Simulation summary

At the PET-OMat-S (machine-learned potential) level, Ag4InSn2Sb (space group Pmm2) shows a volume of 22.6 Å³ per atom.

At the MACE-MPA-0 (machine-learned potential) level, orthorhombic Co2Pt2NiAl5 (space group Amm2) (+1.2% axial strain in the [010] direction) shows an energy relative to the unstrained cell of 0.802 meV/atom and a uniaxial stress, positive in tension of 1.699 GPa.

According to PET-MAD-S 1.6 (machine-learned potential), trigonal ScAl6GaP8 (space group P3m1) has a lowest optical phonon at the zone centre (negative if imaginary) of 15.15 cm⁻¹.

According to r2SCAN+SOC, rhombohedral Hf2V2C3N (space group R-3m) has a density of states within about 0.2 eV of the Fermi level of 0.309 states/eV per atom.

According to LDA, trigonal H8TiP2F6 (space group P-3m1) (remark: doubtful) has a hole mass (harmonic mean over directions) of 8.177 m_e.

At the optB88-vdW level, triclinic C16H10ZnN4O2 (space group P-1) (at p = 4 GPa) shows a calculated smallest direct gap of 2.330 eV.

At the LDA level, Hf4GaO8 (space group F-43m) (-1.5% biaxial strain in the (001) plane, other dimensions held) shows a calculated band gap of 0.00 eV.

At the PET-OMat-S (machine-learned potential) level, Cd2Hg5S4Se3 (space group R3m) shows a bulk modulus of 46 GPa.